Crystal, Space group, Case, Theory, Remark, Result, observed
Cs2TeCl4Br2, I4/mmm, "neutral Br-on-Cl antisite (Br_Cl), pure-element reservoirs, 36-atom supercell", DFT-PBEsol, -, defect formation energy 0.23 eV, -
(11-20) Y2BiTe surface, R-3m, film thickness 4.4 Å, SG4, doubtful: it includes the strain energy of another functional's geometry, surface energy per unit area 0.83 J m-2, -
La2Zn2AsSbO2, P4mm, -, DFT-HSE06, -, computed maximum bandgap in the neighbourhood of the Fermi energy 0.917 eV; computed energy gap between occupied and unoccupied states 0.917 eV, -
Ag2BiSbSe4, Imma, "substitutional As on the Se site (As_Se) (next to 3 Ag, 1 Bi and 2 Sb), 1 of 16 replaced", DFT-PBEsol, -, substitution energy E_sub 0.71 eV, -
SrLa2O4, Fd-3m, "substitutional Ba on the La site (Ba_La), 1 of 8 replaced", DFT-r2SCAN, -, computed maximum bandgap in the neighbourhood of the Fermi energy 3.988 eV; computed energy gap between occupied and unoccupied states 0.048 eV, -
Mg2Ir5AlB2, P4/mbm, "substitutional Fe on the Ir site (Fe_Ir) (4-fold site), 1 of 20 replaced", DFT-PBEsol, -, substitution energy E_sub 0.62 eV, -
FeB-type ZrGe, -, -, TASK, -, computed bandgap 0.00 eV, "band gap = 0 eV (metallic, no gap)"
K2As3, Fmmm, "neutral K vacancy defect (Vac_K) (10-fold site), 30-atom simulation cell, K-rich chemical potentials", DFT-HSE06, doubtful: it includes the strain energy of another functional's geometry, defect formation energy 2.07 eV, -
Zr2Si, I4/mcm, "Ni substituting for Zr, 1 in 16", DFT-r2SCAN, -, electronic density of states near the Fermi level (within about 0.4 eV) 0.627 states/eV per atom, -
Mg5Rh4Ga2, P-1, -, DFT-HSE06, -, electronic density of states near the Fermi level (within about 0.4 eV) 0.209 states/eV per atom, -
Zn2PBr, I-42d, "substitutional Si on the P site (Si_P), 1 of 10 replaced", DFT (LDA), -, total spin magnetic moment of the cell 1 Bohr magnetons; highest spin magnetic moment among all atomic sites 0.404 Bohr magnetons, -
HgZn2S3, Pmm2, "neutral Zn vacancy defect (Vac_Zn) (site 1 of 3), 48-atom supercell", DFT-r2SCAN, -, computed maximum bandgap in the neighbourhood of the Fermi energy 1.324 eV; computed energy gap between occupied and unoccupied states 0.000 eV, -
V5Cr, Cmmm, "(100) surface, 4.1 Å film", DFT-r2SCAN, -, mean distance to the closest neighbouring atom 2.309 Å; height difference between the highest and lowest nuclei in the film 2.204 Å; minimum nearest-neighbour distance 2.197 Å, -
(100) K2NiF4-type Ca2SiO4 surface, -, film thickness 7.1 Å, DFT-HSE06, -, IP 4.95 eV, -
SrCa4Au2, P21/m, "(100) surface, 7.6 Å film", DFT-r2SCAN, -, surface energy per unit area 0.60 J m-2, -
Rh4Co5, I4/mmm, -, DFT-PBEsol, -, lowest zone-center optical phonon frequency (negative if imaginary) 142.4 cm⁻¹, -